formula	space group	case	method	result	measured
Mo<sub>6</sub>Se<sub>2</sub>Te<sub>6</sub>Th	R-3, No. 148	-	HSE06 hybrid DFT	theoretical direct gap E<sub>g</sub>^dir 1.18 eV	-
orthorhombic CaHfO<sub>3</sub>	-	gap: G0W0, wavelength: 589, thickness: 500	r²SCAN with independent particles and G0W0's gap, at long wavelengths	static refractive index in the independent-particle approximation 1.91; independent-particle birefringence Δn in the long-wavelength limit 0.014	-
ClO<sub>2</sub>V	Pnma, No. 62	gap: HSE06, wavelength: 589, thickness: 500	an independent-particle absorption spectrum (r²SCAN+rVV10, shifted to HSE06's gap)	theoretical optical absorption edge minus bandgap 0.10 eV; n(589 nm) 2.31; birefringence at 589 nm 0.251	-
MgO<sub>5</sub>Ti<sub>2</sub>	Cc, No. 9	-	r2SCAN meta-GGA	total (electronic + ionic) dielectric constant 30.8	MgO5Ti2 (pseudobrookite type, Cmcm): static permittivity = 16 (ceramic, 293 K, at 1 MHz)
La<sub>2</sub>O<sub>6</sub>W	Pmn2<sub>1</sub>, No. 31	-	HSE06 hybrid DFT	theoretical direct gap E<sub>g</sub>^dir 4.36 eV	-
HfO<sub>9</sub>V<sub>3</sub>	Cc, No. 9	-	r²SCAN+U	theoretical direct gap E<sub>g</sub>^dir 0.83 eV	-
BrI<sub>2</sub>Li<sub>2</sub>Rb	P-4m2, No. 115	-	r²SCAN+rVV10, an upper bound	polar well depth 0.0 meV atom⁻¹; barrier height ΔE for switching the polarization from +P to −P 0.0 meV atom⁻¹	-
Cd<sub>6</sub>I<sub>3</sub>InSb<sub>4</sub>	R3, No. 146	temperature: 300, grain: 50	r²SCAN+rVV10	c-axis κ<sub>lat</sub> at 300 K from first-principles Boltzmann transport (r²SCAN) 0.60 W/m·K	-
Y4Te2Se3	P-3m1	-	vdW-DF3-opt2	theoretical E<sub>g</sub> 0.00 eV	-
TlSc3Te5	C2/m	temperature: 300	r2SCAN meta-GGA	four-phonon scattering fraction for heat-carrying modes at 300 K from the Boltzmann transport equation with r2SCAN 18.6 %; phonon mean free path at which the normalized cumulative κ<sub>L</sub> reaches 0.5 (BTE with r2SCAN, T = 300 K) 2.0 nm	-
HO<sub>2</sub>Ru	Pmn2<sub>1</sub>, No. 31	-	r2SCAN meta-GGA	energy gain of noncollinear order over the lowest collinear state 0.0 meV per magnetic atom; stabilisation energy of non-collinear magnetic order at fixed crystal structure 0.0 meV per magnetic atom; energy lowering from the most stable planar or collinear to a non-coplanar spin structure 0.0 meV per magnetic atom; energy lowering from the trial's own spin structure to the most stable one found, whether collinear or non-collinear 0.0 meV per magnetic atom; net magnetisation per magnetic atom with non-collinear spins allowed 1.00 μ_B; net magnetization μ₀M with unconstrained spin directions 0.35 T	-
MgI2	P42/mnm	-	HSE06 hybrid DFT	theoretical E<sub>g</sub> 3.17 eV	-